Simulation summary

a-GaZnO (Ga:Zn = 1:1), O atom (bonded to 2 Ga and 1 Zn; 3.47 Å from the defect) at interstitial H (charge -1; as H on metal; nearest metals Ga at 1.5 Å, Zn at 2.1 Å, Ga at 2.7 Å, Zn at 2.9 Å and Ga at 3.1 Å) | r2SCAN (remark: not checked against measurements; a learned potential made the glass; usually not the lowest form at this charge; without the cell's charged background, about 0.2 eV higher per unit of positive charge; with the core hole its sign may differ) | initial-state O 1s binding-energy shift (relative to its element's mean in the defect-free film) -0.04 eV | initial-state O 1s binding-energy shift (relative to the same atom without the defect) -0.09 eV
Ge(100)-(2×1):H,OH with one of each on every dimer and all OH along the same edge of the row, O atom (in C4H10AlO; bonded to C and Al) of the adsorbed product of the step O-H* + AlMe2(OiPr) → O-AlMe(OiPr)* + CH4, coverage 0.78 per nm² | r2SCAN ΔSCF on r2SCAN+rVV10 geometries (remark: its lab check passed, but had no case like this; the product may have lower forms) | core-level O 1s binding energy (from the vacuum level of the adsorbate-free surface, calibrated to one measured line) 535.06 eV
CF4 on bare h-La2O3(0001), coverage 0.83 per nm², intact | HSE06-D3//r2SCAN+rVV10 (remark: not checked against measurements) | adsorption energy (negative if bound) -0.24 eV
one adsorbed Ga atom on an Ru(10-10) substrate | RPBE (remark: the same calculation in r2SCAN+rVV10 missed its lab check on metal adatoms; the program warned about an electronic state; the slab's magnetism may be an artefact) | adsorption energy from the free atom (negative if bound) -3.525 eV
monoclinic hafnium(IV) oxide, nitrogen–titanium defect pair (N_i–Ti_Hf), net spin 0 μB at charge +3 and 1 μB at charge +2, in a metastable form at charge +2 | r2SCAN (remark: it has rearranged away from the named sites; the host also self-traps holes; such energies were too low in their lab check) | vertical emission energy if radiative (hole capture at charge +2) 1.79 eV | vertical photoionization energy (hole release from charge +3) 3.66 eV
TiN(111), with a full layer of NH in the places of the next N, reaction N-TiCl3* + N2H4 → N-TiCl2(NHNH2)* + HCl (co-reactant's ligand exchange; following N-H* + TiCl4 → N-TiCl3* + HCl; the grafted Ti is bonded to one N and two NH of the surface), 0.93 nm² cell | transition-state theory on RPBE//r2SCAN+rVV10 (remark: r2SCAN+rVV10 missed its lab check on barriers) | log10 of the rate constant of crossing the barrier in s⁻¹ (from the adsorbed state, 400 °C) 3.5
zinc blende indium monophosphide, hydrogen–silicon defect pair (H_i–Si_In), charge 0, atom: P with 1 Si at 2.30 Å and 3 In at 2.59 Å, 2.3 Å from the defect | r2SCAN | Bader charge of P (ground state) -1.00 e | change in the Bader charge of P (from the perfect crystal) -0.18 e
Ta diffusion in Cu (bulk) | RPBE (remark: the same calculation in r2SCAN missed its lab check) | energy of the substitutional Ta above the most stable state of Ta there 0.00 eV | energy of the pair of substitutional Ta and a vacancy on Cu sites above the most stable state of Ta there 0.97 eV